[DFT-HSE06] hexagonal La2O3 (P-3m1), Si on La's site, charge 0, spin 1/2, about Cs symmetry, nucleus: La with 7 O at 2.33 to 2.76 Å, 3.86 Å from the atom with the most spin, mean of 2 alike (remark: hardly checked against measurements for such a metal; this charge is never the stable one; probably depends on the cell's size; the orbital term is left out, and may be large; the isotropic part lacks core polarization): principal ¹³⁹La hyperfine value (smallest in size) = 22.9 MHz, principal ¹³⁹La hyperfine value (middle in size) = 23.9 MHz, principal ¹³⁹La hyperfine value (largest in size) = 24.3 MHz